Simulation summary

r²SCAN + SOC gives cubic K4BaU3O12 (Im-3m, no. 229) a valence spin splitting of 0.00 meV, a valence spin splitting coefficient α of 0.00 eV Å, a conduction spin splitting of 0.00 meV and a conduction spin splitting coefficient α of 0.00 eV Å.